[PBEsol ΔSCF on r2SCAN+rVV10 geometries] bare CoSi2(111), ending in a Si-Co-Si trilayer, C atom (bonded to H, N and C, and to Si of the surface) of intact adsorbed pyrrole, coverage 0.91 per nm² (remark: its lab check passed, but had no case like this): Fermi-referenced C 1s XPS binding energy calibrated to a single measured peak = 285.48 eV
[transition-state theory on ωB97M(2)//PBE0-D3(BJ)] gas-phase reaction HfCl4 + H2O → HfCl3(OH) + HCl (remark: not checked against measurements; the barrier from the reactants' complex may be much higher): base-10 logarithm of the per-molecule reaction rate in s⁻¹ at 200 °C and p(co-reactant) = 100 Pa = 1.5, base-10 logarithm of the per-molecule reaction rate in s⁻¹ at 300 °C and p(co-reactant) = 100 Pa = 1.8, base-10 logarithm of the per-molecule reaction rate in s⁻¹ at 400 °C and p(co-reactant) = 100 Pa = 2.1
[ωB97X-D3(BJ)] the transition state of the gas-phase ligand exchange Ni(tmeda)Cl2 + SiH2Cl2 → NiH(tmeda)Cl + SiHCl3, triplet path; tmeda: tetramethylethylenediamine: magnitude of the imaginary vibrational frequency = 32 1/cm, d(Ni–Si) of the additional bond between the reactants = 2.79 Å, MBO(Ni–Si) for the additional bond between reactants 1 and 2 = 0.19, total Hirshfeld charge of the reactant 1 fragment = 0.24 e, net unpaired spin population on the atoms from the first reactant = 1.91
[r2SCAN (VASP)] Al in Fm-3m, Ag on Al's site at the coherent twin boundary on (111) (remark: not checked against measurements): segregation energy at the site closest to the fault plane (negative = bound) = -0.006 eV, ΔE_seg (most favorable site near the fault, negative = segregation favored) = -0.011 eV
[DD-RSH-CAM] 2H-MoS₂ in No. 194, Y_Mo center (remark: this method missed its lab check): maximum stable charge state, q_max = 0.00 e
[PBE0-D3(BJ)//ωB97X-D3(BJ)] gas-phase ion-pair formation e⁻ + TiF2(NMe2) → TiF2⁺ + NMe2⁻ + e⁻ (remark: not checked against measurements): Eth (thermochemical, 0 K) = 11.07 eV
[LAK on r2SCAN geometries] amorphous oxide with a metal composition of In:Ga:Zn = 3:1:2, O atom (bonded to 1 In, 1 Ga and 1 Zn at 1.82 to 2.13 Å), melt-quench model no. 2, without defects (remark: such values missed their lab check; a learned potential made the glass): ¹⁷O QCC (C_Q) = 4.66 MHz
[optB88-vdW//rev-vdW-DF2] CH₃CH₂CH₂C* → CH₃CH₂CHC* + H* on Ru(101̄5) (remark: the same calculation in rev-vdW-DF2 missed its lab check): forward activation barrier from the adsorbed reactant = 0.50 eV
[HSE06 on r2SCAN geometries] amorphous In-Ga-Zn oxide (In:Ga:Zn = 2:1:1), Zn atom (bonded to 4 O; 3.84 Å from the defect) at an O vacancy (charge +2; the missing O was bonded to 1 In, 1 Ga and 2 Zn; nearest metals Zn at 1.9 Å, Ga at 2.0 Å, In at 2.0 Å, Zn at 2.7 Å and Zn at 3.7 Å) (remark: such values missed their lab check; a learned potential made the glass; includes a lasting rearrangement of the glass): ⁶⁷Zn quadrupolar coupling constant C_Q = -12.8 MHz
[HISS] a Ga dangling bond (backed by two As and one O) near the interface of Al2O3 on Ga-terminated GaAs(001), 0.8 Å into the GaAs from interface 1, the upper cation-terminated (001) face of GaAs against Al2O3, total charge 0, reaction: Ga• + H2O → Ga-OH + H (remark: one path at one site in one model; the released atom ends up bonded, not free; an end point may not be fully relaxed; more than one step, with one saddle converged; not checked against measurements): forward activation energy = 0.92 eV
[ωB97M-V/C-PCM//B3LYP-D4 with no outer waters] aqueous-phase ligand exchange between [SnF₃(OH)(H₂O)₂] and HF yielding [SnF₄(H₂O)₂] + H₂O (remark: not checked against measurements, and ωB97M-V/SMD's mean absolute error on binding constants is 8.1 log units): base-10 logarithm of the equilibrium constant at 25 °C = 5.2
[r2SCAN+rVV10] amorphous GeO2, reaction Ge-O + HF → Ge-F + H-O of one molecule with one Ge-O bond, at one 1.77 Å bond picked for a low product, with the attacked Ge bonded to 4 O, and the leaving O to 2 Ge at an angle of 114° to the bond, in the product (remark: a learned potential made the glass): Bader charge on Ge at the site of attack = 2.56 e, Bader charge on the leaving O atom = -1.23 e, net atomic charge of the molecule's F from Bader analysis = -0.70 e, QTAIM charge of the transferred H atom = 0.65 e